crystal  space group  functional  remark  ΔE_mix vs. F-43m GaN and F-43m FeN [meV per atom]
FeGa3N4  No. 215  RPA@r2SCAN  not the ground state  50.28